Na2SrPaF8 in I-4m2 was studied in DFT-r2SCAN, where its electron DOS effective mass equals 13 mₑ, its effective density of states in the conduction band at 300 K equals 1.2e+21 cm⁻³, its energy distance to the next-lowest conduction band with the same spin orientation equals 0.02 eV, its energy offset to the CBM of the other spin channel equals 0.65 eV, its effective hole mass for density of states calculations equals 22 mₑ and its effective density of states at the valence band edge at 300 K equals 2.7e+21 cm⁻³.
Within DFT-r2SCAN, Ag3TiF9 in Cc is found to have an electron DOS effective mass of 6.2 mₑ, an effective density of states in the conduction band at 300 K of 3.9e+20 cm⁻³, an energy distance to the next-lowest conduction band with the same spin orientation of 0.04 eV, an effective mass (holes) of 21 mₑ, an effective hole mass for density of states calculations of 13 mₑ and an effective density of states at the valence band edge at 300 K of 1.1e+21 cm⁻³.
Within DFT-r2SCAN, Tl2CdNp3O12 in C2/m is found to have an electron DOS effective mass of 24 mₑ, an effective density of states in the conduction band at 300 K of 3e+21 cm⁻³, an energy distance to the next-lowest conduction band with the same spin orientation of 0.00 eV, an effective hole mass for density of states calculations of 20 mₑ, an effective density of states at the valence band edge at 300 K of 2.3e+21 cm⁻³ and a separation of the two highest valence bands in the VBM spin channel of 0.52 eV.
Within r²SCAN+U, Ag4CoF7 in P-1 is found to have an electron DOS effective mass of 15 mₑ, an effective density of states in the conduction band at 300 K of 1.4e+21 cm⁻³, an energy distance to the next-lowest conduction band with the same spin orientation of 0.29 eV, an effective mass (holes) of 5.0 mₑ, an effective hole mass for density of states calculations of 9.1 mₑ and an effective density of states at the valence band edge at 300 K of 6.9e+20 cm⁻³.
Within r²SCAN+rVV10, Na4CdP2 in R-3m is found to have an electron DOS effective mass of 0.23 mₑ, an effective density of states in the conduction band at 300 K of 2.8e+18 cm⁻³, an energy distance from the lowest conduction band to the next of 2.30 eV, an effective mass (holes) of 1.4 mₑ, an effective hole mass for density of states calculations of 3.5 mₑ and an effective density of states at the valence band edge at 300 K of 1.7e+20 cm⁻³.
Within r²SCAN+rVV10, Cs3PaCl8 in I-42m is found to have an electron DOS effective mass of 20 mₑ, an effective density of states in the conduction band at 300 K of 2.2e+21 cm⁻³, an energy distance from the lowest conduction band to the next of 0.05 eV, an effective mass (holes) of 9.7 mₑ, an effective hole mass for density of states calculations of 19 mₑ and an effective density of states at the valence band edge at 300 K of 2e+21 cm⁻³.
Within r²SCAN+rVV10, CaBr2·6H2O in P321 is found to have an electron DOS effective mass of 0.42 mₑ, an effective density of states in the conduction band at 300 K of 6.8e+18 cm⁻³, an energy distance from the lowest conduction band to the next of 2.03 eV, an effective mass (holes) of 1.6 mₑ, an effective hole mass for density of states calculations of 5.8 mₑ and an effective density of states at the valence band edge at 300 K of 3.5e+20 cm⁻³.
Within r²SCAN+rVV10, RbSnBrF2 in P21/m is found to have an electron DOS effective mass of 4.2 mₑ, an effective density of states in the conduction band at 300 K of 2.2e+20 cm⁻³, an energy distance from the lowest conduction band to the next of 0.08 eV, an effective mass (holes) of 1.3 mₑ, an effective hole mass for density of states calculations of 5.3 mₑ and an effective density of states at the valence band edge at 300 K of 3.1e+20 cm⁻³.
BSe in P-3m1 was studied in r²SCAN+rVV10, where its electron DOS effective mass equals 1.4 mₑ, its effective density of states in the conduction band at 300 K equals 4.4e+19 cm⁻³, its energy distance from the lowest conduction band to the next equals 0.57 eV, its effective mass (holes) equals 0.57 mₑ, its effective hole mass for density of states calculations equals 0.87 mₑ and its effective density of states at the valence band edge at 300 K equals 2e+19 cm⁻³.
SrDyAgSe3 in P21/m was studied in r²SCAN+rVV10, where its electron DOS effective mass equals 0.56 mₑ, its effective density of states in the conduction band at 300 K equals 1e+19 cm⁻³, its energy distance from the lowest conduction band to the next equals 0.39 eV, its effective mass (holes) equals 0.83 mₑ, its effective hole mass for density of states calculations equals 1.5 mₑ and its effective density of states at the valence band edge at 300 K equals 4.5e+19 cm⁻³.
Within r²SCAN+U, Ca3Mn(SO4)2(OH)6·3H2O in P63/mmc is found to have an electron DOS effective mass of 20 mₑ, an effective density of states in the conduction band at 300 K of 2.2e+21 cm⁻³, an energy distance to the next-lowest conduction band with the same spin orientation of 0.00 eV, an effective mass (holes) of 5.4 mₑ, an effective hole mass for density of states calculations of 6.5 mₑ and an effective density of states at the valence band edge at 300 K of 4.1e+20 cm⁻³.
SrYSe2F in P4/nmm was studied in DFT-r2SCAN, where its electron DOS effective mass equals 0.82 mₑ, its effective density of states in the conduction band at 300 K equals 1.9e+19 cm⁻³, its energy distance from the lowest conduction band to the next equals 0.53 eV, its effective mass (holes) equals 1.4 mₑ, its effective hole mass for density of states calculations equals 11 mₑ and its effective density of states at the valence band edge at 300 K equals 9.1e+20 cm⁻³.
Within DFT-r2SCAN, Na2BaThF8 in C2 is found to have an electron DOS effective mass of 0.70 mₑ, an effective density of states in the conduction band at 300 K of 1.5e+19 cm⁻³, an energy distance from the lowest conduction band to the next of 0.18 eV, an effective mass (holes) of 14 mₑ, an effective hole mass for density of states calculations of 12 mₑ and an effective density of states at the valence band edge at 300 K of 1e+21 cm⁻³.
Tl3Co2F7 in C2 was studied in r²SCAN+U+rVV10, where its electron DOS effective mass equals 0.91 mₑ, its effective density of states in the conduction band at 300 K equals 2.2e+19 cm⁻³, its energy distance to the next-lowest conduction band with the same spin orientation equals 0.02 eV, its effective mass (holes) equals 22 mₑ, its effective hole mass for density of states calculations equals 16 mₑ and its effective density of states at the valence band edge at 300 K equals 1.6e+21 cm⁻³.
Within DFT-r2SCAN, KZnBe3F9 in P-6c2 is found to have an electron DOS effective mass of 0.65 mₑ, an effective density of states in the conduction band at 300 K of 1.3e+19 cm⁻³, an energy distance from the lowest conduction band to the next of 1.25 eV, an effective mass (holes) of 17 mₑ, an effective hole mass for density of states calculations of 26 mₑ and an effective density of states at the valence band edge at 300 K of 3.3e+21 cm⁻³.
Within r²SCAN+rVV10, SrLaAgS3 in Pnma is found to have an electron DOS effective mass of 1.1 mₑ, an effective density of states in the conduction band at 300 K of 2.8e+19 cm⁻³, an energy distance from the lowest conduction band to the next of 0.13 eV, an effective mass (holes) of 1.4 mₑ, an effective hole mass for density of states calculations of 1.5 mₑ and an effective density of states at the valence band edge at 300 K of 4.8e+19 cm⁻³.
Within DFT-r2SCAN, CdPdF6 in R-3 is found to have an electron DOS effective mass of 9.5 mₑ, an effective density of states in the conduction band at 300 K of 7.3e+20 cm⁻³, an energy distance from the lowest conduction band to the next of 0.24 eV, an effective mass (holes) of 4.0 mₑ, an effective hole mass for density of states calculations of 8.8 mₑ and an effective density of states at the valence band edge at 300 K of 6.5e+20 cm⁻³.
Tl2Co3Br8 in C2/m was studied in r²SCAN+U+rVV10, where its electron DOS effective mass equals 12 mₑ, its effective density of states in the conduction band at 300 K equals 1.1e+21 cm⁻³, its energy distance to the next-lowest conduction band with the same spin orientation equals 0.00 eV, its effective mass (holes) equals 1.6 mₑ, its effective hole mass for density of states calculations equals 2.2 mₑ and its effective density of states at the valence band edge at 300 K equals 8.5e+19 cm⁻³.
Within DFT-r2SCAN, ZnInGaO4 in Cmcm is found to have an electron DOS effective mass of 0.22 mₑ, an effective density of states in the conduction band at 300 K of 2.6e+18 cm⁻³, an energy distance from the lowest conduction band to the next of 4.08 eV, an effective mass (holes) of 2.2 mₑ, an effective hole mass for density of states calculations of 3.9 mₑ and an effective density of states at the valence band edge at 300 K of 1.9e+20 cm⁻³.
Cs3NaW2O8 in P-3m1 was studied in DFT-r2SCAN, where its electron DOS effective mass equals 5.4 mₑ, its effective density of states in the conduction band at 300 K equals 3.2e+20 cm⁻³, its energy distance from the lowest conduction band to the next equals 0.00 eV, its effective mass (holes) equals 9.2 mₑ, its effective hole mass for density of states calculations equals 11 mₑ and its effective density of states at the valence band edge at 300 K equals 9.5e+20 cm⁻³.
Within r²SCAN+rVV10, Sr4SiAs4 in P42/nmc is found to have an electron DOS effective mass of 1.1 mₑ, an effective density of states in the conduction band at 300 K of 2.9e+19 cm⁻³, an energy distance from the lowest conduction band to the next of 0.35 eV, an effective mass (holes) of 1.1 mₑ, an effective hole mass for density of states calculations of 2.5 mₑ and an effective density of states at the valence band edge at 300 K of 9.6e+19 cm⁻³.
Within DFT-r2SCAN, Na2CuScF7 in Pnma is found to have an electron DOS effective mass of 15 mₑ, an effective density of states in the conduction band at 300 K of 1.4e+21 cm⁻³, an energy distance to the next-lowest conduction band with the same spin orientation of 0.00 eV, an effective mass (holes) of 23 mₑ, an effective hole mass for density of states calculations of 14 mₑ and an effective density of states at the valence band edge at 300 K of 1.3e+21 cm⁻³.
FeSb(P2O7)2 in Pna21 was studied in r²SCAN+U, where its electron DOS effective mass equals 25 mₑ, its effective density of states in the conduction band at 300 K equals 3.2e+21 cm⁻³, its energy distance to the next-lowest conduction band with the same spin orientation equals 0.00 eV, its effective mass (holes) equals 46 mₑ, its effective hole mass for density of states calculations equals 15 mₑ and its effective density of states at the valence band edge at 300 K equals 1.5e+21 cm⁻³.
Within r²SCAN+rVV10, Tl3La2BiSe6 in C2/m is found to have an electron DOS effective mass of 0.30 mₑ, an effective density of states in the conduction band at 300 K of 4.1e+18 cm⁻³, an energy distance from the lowest conduction band to the next of 0.72 eV, an effective mass (holes) of 0.48 mₑ, an effective hole mass for density of states calculations of 0.48 mₑ and an effective density of states at the valence band edge at 300 K of 8.3e+18 cm⁻³.
FrY2CuS4 in Cmcm was studied in DFT-r2SCAN, where its electron DOS effective mass equals 0.82 mₑ, its effective density of states in the conduction band at 300 K equals 1.9e+19 cm⁻³, its energy distance from the lowest conduction band to the next equals 0.03 eV, its effective mass (holes) equals 2.0 mₑ, its effective hole mass for density of states calculations equals 3.2 mₑ and its effective density of states at the valence band edge at 300 K equals 1.4e+20 cm⁻³.
Mn15O20Br6 in Fm-3m was studied in r²SCAN+U, where its electron DOS effective mass equals 6.0 mₑ, its effective density of states in the conduction band at 300 K equals 3.7e+20 cm⁻³, its energy distance to the next-lowest conduction band with the same spin orientation equals 0.00 eV, its effective mass (holes) equals 1.2 mₑ, its effective hole mass for density of states calculations equals 1.9 mₑ and its effective density of states at the valence band edge at 300 K equals 6.3e+19 cm⁻³.
Ga3AlO6 in R-3 was studied in DFT-r2SCAN, where its electron DOS effective mass equals 0.30 mₑ, its effective density of states in the conduction band at 300 K equals 4.1e+18 cm⁻³, its energy distance from the lowest conduction band to the next equals 2.49 eV, its effective mass (holes) equals 2.3 mₑ, its effective hole mass for density of states calculations equals 7.3 mₑ and its effective density of states at the valence band edge at 300 K equals 5e+20 cm⁻³.
AgFe2I2Br6 in P-1 was studied in r²SCAN+U+rVV10, where its electron DOS effective mass equals 3.8 mₑ, its effective density of states in the conduction band at 300 K equals 1.9e+20 cm⁻³, its energy distance to the next-lowest conduction band with the same spin orientation equals 0.24 eV, its effective mass (holes) equals 0.43 mₑ, its effective hole mass for density of states calculations equals 4.3 mₑ and its effective density of states at the valence band edge at 300 K equals 2.3e+20 cm⁻³.
Within DFT-r2SCAN, CsInMo2O8 in P-3m1 is found to have an electron DOS effective mass of 10 mₑ, an effective density of states in the conduction band at 300 K of 8.5e+20 cm⁻³, an energy distance from the lowest conduction band to the next of 0.12 eV, an effective mass (holes) of 4.5 mₑ, an effective hole mass for density of states calculations of 13 mₑ and an effective density of states at the valence band edge at 300 K of 1.2e+21 cm⁻³.
Within DFT-r2SCAN, Cs3NaAg2H6 in P-3m1 is found to have an electron DOS effective mass of 2.7 mₑ, an effective density of states in the conduction band at 300 K of 1.1e+20 cm⁻³, an energy distance from the lowest conduction band to the next of 0.82 eV, an effective mass (holes) of 1.3 mₑ, an effective hole mass for density of states calculations of 3.3 mₑ and an effective density of states at the valence band edge at 300 K of 1.5e+20 cm⁻³.
C8H6MoO3 in P21/c was studied in r²SCAN+rVV10, where its electron DOS effective mass equals 10 mₑ, its effective density of states in the conduction band at 300 K equals 8.2e+20 cm⁻³, its energy distance from the lowest conduction band to the next equals 0.00 eV, its effective mass (holes) equals 19 mₑ, its effective hole mass for density of states calculations equals 14 mₑ and its effective density of states at the valence band edge at 300 K equals 1.2e+21 cm⁻³.
Os2As3P in Pm was studied in DFT-r2SCAN, where its electron DOS effective mass equals 1.6 mₑ, its effective density of states in the conduction band at 300 K equals 4.9e+19 cm⁻³, its energy distance from the lowest conduction band to the next equals 0.07 eV, its effective mass (holes) equals 1.2 mₑ, its effective hole mass for density of states calculations equals 2.3 mₑ and its effective density of states at the valence band edge at 300 K equals 8.8e+19 cm⁻³.